Calculated properties

At the DFT (r2SCAN) level, the (100) Sc5SnTe5 surface in C2/m (12.2 Å thick film) shows a N(E) within ~0.2 eV of EF of 0.417 states/eV per atom. According to TPSS, BaSrSi4 in P2/m (remark: doubtful: it includes the strain energy of another functional's geometry) has an energy of mixing ΔE_mix (reference states: BaSi2 and SrSi2, both in space group P-3m1) of 3.471 meV/atom. According to r²SCAN+D3(BJ), GaAl2N3 in I-4m2 has a volume per atom of 10.6 Å3/atom. At the rSCAN level, Pd3Cu2Au3 in Amm2 (remark: doubtful: it includes the strain energy of another functional's geometry) shows a ΔEf of -0.10 eV per atom. At the DFT (PBEsol) level, GeC in P-6m2 shows a calculated widest gap in the density of states around EF of 0.423 eV and a calculated energy gap between occupied and unoccupied states of 0.423 eV. At the vdW-DF3-opt2 level, neutral Te_{i} in AuAsTe4 in C2/m (supercell of 36 atoms) shows a N(E) within ~0.4 eV of EF of 0.508 states/eV per atom. According to DFT (r2SCAN), InAl3P2Sb2 in P3m1 has a volume per atom of 26.1 Å3/atom. According to PET-MAD-S 1.6 (machine-learned potential), PbNbF6 in Fm-3m has a volume per atom of 21.9 Å3/atom. At the hybrid DFT (HSE06) level, neutral V_{Ge} (site 2 of 2) in MgRh4Ge6 in I-42m (supercell of 33 atoms) shows a N(E) within ~0.4 eV of EF of 0.216 states/eV per atom. According to PBEsol+DMFT, PtPd2Ni5 in Pmm2 has a long-time d-shell moment in the paramagnet (maximum over sites) of 0.535 Bohr magnetons and a largest equal-time local magnetic moment of any d shell of 1.061 Bohr magnetons. According to PBEsol+DMFT, iron(III) fluoride (FeF3) in I4_1/amd has a long-time d-shell moment in the paramagnet (maximum over sites) of 4.799 Bohr magnetons and a largest equal-time local magnetic moment of any d shell of 4.817 Bohr magnetons. According to hybrid DFT (HSE06), the (001) CaPtSi surface in P2_13 (6.3 Å thick film) (remark: doubtful: it includes the strain energy of another functional's geometry) has a surface energy σ of 1.34 J m-2.